First-principles data

cubic cadmium telluride, In_Cd-As_Te, charge 0, atom: In with 1 As at 2.59 Å and 3 Te at 2.87 Å, part of the defect by r²SCAN ΔSCF (remark: such values missed their lab check, which had only other elements) → In 3d core-level binding energy shift relative to substitutional In on the Cd site in charge state +1 -0.58 eV, initial-state In 3d binding-energy shift with respect to the In_Cd defect with charge +1 -0.58 eV, In 3d XPS shift due to final-state effects (referenced to indium substituting for cadmium in the +1 charge state) 0.00 eV
amorphous In-Ga-Zn oxide (In:Ga:Zn = 1:4:1), In atom (neighbours O at 2.02, 2.06, 2.07 and 2.08 Å; nearest metal Ga at 3.32 Å), defect-free, quenched sample 6 by LAK ΔSCF on r²SCAN geometries (remark: not checked against measurements; a learned potential made the glass) → In 3d core-level shift (CLS) from the mean In binding energy in the pristine film 0.21 eV
InGaZnO4 in the amorphous phase, metal with a share of the trapped electrons at an O vacancy holding one H (charge -1; with two electrons trapped on metals) by r²SCAN ΔSCF (remark: not checked against measurements; a learned potential made the glass; without the cell's charged background, about 0.2 eV higher per unit of positive charge; most sites may ionize in a larger cell; some sites aren't minima in HSE06; some sites include a lasting rearrangement of the glass; most sites are probably less stable than at charge +1) → mean In 3d core-level binding-energy shift over the 8 sites bonded to 5 O (relative to the In mean in the defect-free film) -0.43 eV
amorphous In-Ga-O with In:Ga = 2:1, In atom (neighbours O at 2.08, 2.13, 2.16 and 2.20 Å; H at 1.99 Å; nearest metal Ga at 3.04 Å; 1.99 Å from the defect) at an O vacancy holding one H (charge +1; as H on metal; the missing O was bonded to 4 In; nearest metals In at 2.1 Å, In at 2.1 Å, In at 2.4 Å, In at 2.5 Å and Ga at 3.4 Å) by LAK ΔSCF on r²SCAN geometries (remark: not checked against measurements; a learned potential made the glass; without the cell's charged background, about 0.2 eV higher per unit of positive charge) → In 3d core-level shift (CLS) from the mean In binding energy in the pristine film 0.40 eV
amorphous In-Zn oxide (In:Zn = 5:1), In atom (neighbours O at 2.05, 2.12, 2.15, 2.15, 2.25 and 2.28 Å; nearest metal Zn at 3.18 Å), defect-free, quenched sample 6 by LAK ΔSCF on r²SCAN geometries (remark: not checked against measurements; a learned potential made the glass) → In 3d core-level shift (CLS) from the mean In binding energy in the pristine film -0.34 eV
amorphous phase of In-Ga-Zn-O with 3:1:2 cation stoichiometry, metal with a share of the trapped electrons at an O vacancy (charge 0) by HSE06 ΔSCF on r²SCAN geometries (remark: not checked against measurements; a learned potential made the glass; some sites may ionize in a larger cell; some sites include a lasting rearrangement of the glass) → mean In 3d core-level binding-energy shift over the 11 sites bonded to 5 O (relative to the In mean in the defect-free film) -0.37 eV
amorphous In-Zn oxide (In:Zn = 2:1), In atom (neighbours O at 2.06, 2.13, 2.20 and 2.21 Å; H at 1.77 Å; nearest metal Zn at 3.24 Å; 1.77 Å from the defect) at an O vacancy holding two H (charge +2; as one H on metal and a hydroxyl; the missing O was bonded to 4 In; nearest metals In at 2.1 Å, In at 2.3 Å, In at 2.3 Å, In at 2.7 Å and Zn at 3.7 Å) by LAK ΔSCF on r²SCAN geometries (remark: not checked against measurements; a learned potential made the glass; without the cell's charged background, about 0.2 eV higher per unit of positive charge) → In 3d core-level shift (CLS) from the mean In binding energy in the pristine film 0.16 eV
amorphous phase of In-Ga-Zn-O with 1:1:2 cation stoichiometry, In atom (neighbours O at 2.07, 2.11, 2.19 and 2.26 Å; H at 1.80 and 2.44 Å; nearest metal Zn at 3.07 Å; 1.8 Å from the defect) at an O vacancy holding two H (charge 0; as two H on metals; the missing O was bonded to 1 In, 1 Ga and 2 Zn; nearest metals In at 2.1 Å, Zn at 2.1 Å, Zn at 2.1 Å, Ga at 2.5 Å and Zn at 3.4 Å) by LAK ΔSCF on r²SCAN geometries (remark: not checked against measurements; a learned potential made the glass) → In 3d core-level shift (CLS) from the mean In binding energy in the pristine film 0.14 eV
amorphous phase of In-Ga-Zn-O with 3:1:1 cation stoichiometry, In atom (neighbours O at 2.10, 2.17, 2.18, 2.18 and 2.26 Å; nearest metal In at 3.27 Å), melt-quench model no. 8, without defects by HSE06 ΔSCF on r²SCAN geometries (remark: not checked against measurements; a learned potential made the glass) → In 3d core-level shift (CLS) from the mean In binding energy in the pristine film 0.43 eV
amorphous phase of In-Ga-Zn-O with 5:1:6 cation stoichiometry, In atom (with a share of the trapped electrons; neighbours O at 2.15, 2.17, 2.24 and 2.49 Å; nearest metal Zn at 2.72 Å; 3.1 Å from the defect) at interstitial H (charge -1; as a hydroxyl; nearest metals Zn at 2.4 Å, Zn at 2.4 Å, In at 2.6 Å, In at 2.7 Å and Ga at 3.1 Å) by r²SCAN ΔSCF (remark: not checked against measurements; a learned potential made the glass; it may ionize in a larger cell; metals trap two of the electrons, and in HSE06 such forms are almost never as stable as charge +1; without the cell's charged background, about 0.2 eV higher per unit of positive charge) → In 3d core-level shift (CLS) from the mean In binding energy in the pristine film -0.55 eV
In2O3 in the amorphous phase, In atom (neighbours O at 2.13, 2.18, 2.22, 2.40 and 2.44 Å; H at 1.81 Å; nearest metal In at 3.05 Å; 1.81 Å from the defect) at interstitial H (charge -1; as H on metal; nearest metals In at 1.8 Å, In at 2.0 Å, In at 2.9 Å, In at 3.1 Å and In at 3.1 Å) by HSE06 ΔSCF on r²SCAN geometries (remark: not checked against measurements; a learned potential made the glass; usually not the lowest form at this charge; includes a lasting rearrangement of the glass; without the cell's charged background, about 0.2 eV higher per unit of positive charge) → In 3d core-level shift (CLS) from the mean In binding energy in the pristine film 0.16 eV
amorphous In-Ga-O with In:Ga = 1:2, In atom (with a share of the trapped electrons; neighbours O at 2.14, 2.20, 2.28, 2.34, 2.53 and 2.62 Å; nearest metal In at 2.69 Å; 2.66 Å from the defect) at interstitial H (charge -1; as a hydroxyl; nearest metals Ga at 2.4 Å, Ga at 2.6 Å, In at 2.7 Å, Ga at 2.9 Å and In at 2.9 Å) by HSE06 ΔSCF on r²SCAN geometries (remark: not checked against measurements; a learned potential made the glass; metals trap two of the electrons, and in HSE06 such forms are almost never as stable as charge +1; includes a lasting rearrangement of the glass; without the cell's charged background, about 0.2 eV higher per unit of positive charge) → In 3d core-level shift (CLS) from the mean In binding energy in the pristine film -0.27 eV